At the r2SCAN+rVV10 level, the (010) surface of β-Ga₂O₃, hydroxylated with 5.8 terminal and 5.8 bridging OH groups per nm², following adsorption of 2.9 HF per nm² (1.37 nm² supercell) (remark: from a provisional projection; the starting surface has a lower form) shows an arithmetic mean of the H-O ICOHP over added H atoms bonded to 1 O of -9.25 eV and a ⟨ICOBI⟩(H–O), added H, CN_O = 1 of 0.75.

At the r2SCAN+rVV10 level, initially pristine α-Al₂O₃(1-102) with HF adsorbed at 6.6 nm⁻² (1.22 nm² supercell) (remark: from a provisional projection) shows an arithmetic mean of the H-O ICOHP over added H atoms bonded to 1 O of -9.04 eV and a ⟨ICOBI⟩(H–O), added H, CN_O = 1 of 0.73.